HISS predicts that the (010) orthorhombic Hg₃Zn₂SeTe₄ surface (space group Imm2) (4.4-Å-thick slab) has an ionization energy of 5.66 eV.